First-principles data

single Zr adatom on uncoated AlN(10-10); transition-state theory on r²SCAN+rVV10 (remark: this method missed its lab check on barriers; the program warned about an electronic state; assumes that the spin changes freely along the path); single-path hopping rate in the most favourable direction at 25 °C: 0.0017 s⁻¹; single-path hopping rate in the most favourable direction at 100 °C: 2.4 s⁻¹; single-path hopping rate in the most favourable direction at 250 °C: 9400 s⁻¹; single-path hopping rate in the most favourable direction at 400 °C: 930000 s⁻¹
individual Pd atom on the (100) surface of Pt; transition-state theory on PBEsol with r²SCAN+rVV10's prefactor (remark: the same calculation in r2SCAN+rVV10 missed its lab check on barriers); single-path hopping rate in the most favourable direction at 25 °C: 0.00068 s⁻¹; single-path hopping rate in the most favourable direction at 100 °C: 0.93 s⁻¹; single-path hopping rate in the most favourable direction at 250 °C: 3400 s⁻¹; single-path hopping rate in the most favourable direction at 400 °C: 330000 s⁻¹
individual Bi atom on the (100) surface of Mo; transition-state theory on r²SCAN+rVV10 with PBEsol's prefactor (remark: this method missed its lab check on barriers; the slab's magnetism may be an artefact); single-path hopping rate in the most favourable direction at 25 °C: 0.00027 s⁻¹; single-path hopping rate in the most favourable direction at 100 °C: 0.44 s⁻¹; single-path hopping rate in the most favourable direction at 250 °C: 2000 s⁻¹; single-path hopping rate in the most favourable direction at 400 °C: 210000 s⁻¹
a single Co adatom on two layers of pseudomorphic Cu on Ir(111); transition-state theory on PBEsol with r²SCAN+rVV10's prefactor (remark: not checked against measurements; the added element's arrangement is assumed; only a scale, as the barrier is under 3 kT); single-path hopping rate in the most favourable direction at 400 °C: 3.5e+11 s⁻¹
a single Mn adatom on Si(111), with one F on each top Si atom; transition-state theory on HSE06//r²SCAN+rVV10 with r²SCAN+rVV10's prefactor (remark: the same calculation in r2SCAN+rVV10 missed its lab check on barriers; the program warned about an electronic state; functionals disagree on its spin; an idealized termination); single-path hopping rate in the most favourable direction at 25 °C: 1.6e+10 s⁻¹; single-path hopping rate in the most favourable direction at 100 °C: 4.3e+10 s⁻¹
a single W adatom on Ru(0001) with Mg in a quarter of its top layer; transition-state theory on RPBE with PBEsol's prefactor (remark: not checked against measurements; the added element's arrangement is assumed); single-path hopping rate in the most favourable direction at 25 °C: 4.1e-29 s⁻¹; single-path hopping rate in the most favourable direction at 100 °C: 6.8e-21 s⁻¹; single-path hopping rate in the most favourable direction at 250 °C: 1.6e-11 s⁻¹; single-path hopping rate in the most favourable direction at 400 °C: 2.5e-06 s⁻¹
a single F adatom on Pd(100); transition-state theory on RPBE with PBEsol's prefactor (remark: the same calculation in r2SCAN+rVV10 missed its lab check on barriers; the slab's magnetism may be an artefact; only a scale, as the barrier is under 3 kT); single-path hopping rate in the most favourable direction at 250 °C: 5.1e+11 s⁻¹; single-path hopping rate in the most favourable direction at 400 °C: 8.7e+11 s⁻¹
individual Zn atom on the (111) surface of Cu; transition-state theory on PBEsol with r²SCAN+rVV10's prefactor (remark: the same calculation in r2SCAN+rVV10 missed its lab check on barriers; only a scale, as the barrier is under 3 kT); single-path hopping rate in the most favourable direction at 25 °C: 1.9e+11 s⁻¹; single-path hopping rate in the most favourable direction at 100 °C: 2.9e+11 s⁻¹; single-path hopping rate in the most favourable direction at 250 °C: 4.7e+11 s⁻¹; single-path hopping rate in the most favourable direction at 400 °C: 6.2e+11 s⁻¹
individual Na atom on the (110) surface of Rh; transition-state theory on PBEsol (remark: the same calculation in r2SCAN+rVV10 missed its lab check on barriers; only a scale, as the barrier is under 3 kT); single-path hopping rate in the most favourable direction at 250 °C: 1.8e+11 s⁻¹; single-path hopping rate in the most favourable direction at 400 °C: 3e+11 s⁻¹
individual Cr atom on the (110) surface of Ta; transition-state theory on PBEsol with r²SCAN+rVV10's prefactor (remark: the same calculation in r2SCAN+rVV10 missed its lab check on barriers); single-path hopping rate in the most favourable direction at 25 °C: 1.2e+06 s⁻¹; single-path hopping rate in the most favourable direction at 100 °C: 2.1e+07 s⁻¹; single-path hopping rate in the most favourable direction at 250 °C: 5.5e+08 s⁻¹; single-path hopping rate in the most favourable direction at 400 °C: 3.4e+09 s⁻¹
single Al adatom on uncoated TaC(100); transition-state theory on r²SCAN+rVV10 (remark: this method missed its lab check on barriers); single-path hopping rate in the most favourable direction at 25 °C: 73000 s⁻¹; single-path hopping rate in the most favourable direction at 100 °C: 2.4e+06 s⁻¹; single-path hopping rate in the most favourable direction at 250 °C: 1.3e+08 s⁻¹; single-path hopping rate in the most favourable direction at 400 °C: 1.2e+09 s⁻¹
a single P adatom on Ag(111); transition-state theory on PBEsol with r²SCAN+rVV10's prefactor (remark: the same calculation in r2SCAN+rVV10 missed its lab check on barriers; only a scale, as the barrier is under 3 kT); single-path hopping rate in the most favourable direction at 400 °C: 3.8e+11 s⁻¹